Q: What does GGA-PBEsol give for AlBBiPd6 (P-6, No. 174)?
A: The formation enthalpy is -0.41 eV per atom.

Q: What does MACE-MPA-0 (machine-learned potential) give for Y2HfZrO7 (Cm)?
A: The formation enthalpy is -3.54 eV per atom.

Task: estimate the r²SCAN result for Mo2O12ReW (Imm2, No. 44) (remark: doubtful: it includes the strain energy of another functional's geometry).
Answer: formation enthalpy -2.01 eV per atom

Task: estimate the GGA-PBEsol result for CsMoIn2F6 (Fm-3m) (remark: doubtful: it includes the strain energy of another functional's geometry).
Answer: formation enthalpy -2.09 eV per atom

Task: estimate the GGA-PBEsol result for GeNi3PdSi (P3m1, No. 156).
Answer: formation enthalpy -0.47 eV per atom

Task: estimate the WC result for Al3GaO6 (R3, No. 146) (remark: doubtful: it includes the strain energy of another functional's geometry).
Answer: formation enthalpy -2.84 eV per atom

Task: estimate the GGA-PBE result for Zn2Cd2SeTe3 (R3m).
Answer: formation enthalpy -0.49 eV per atom

Task: estimate the SevenNet-0 (machine-learned potential) result for Al3As2Sb (P3m1, No. 156).
Answer: formation enthalpy -0.37 eV per atom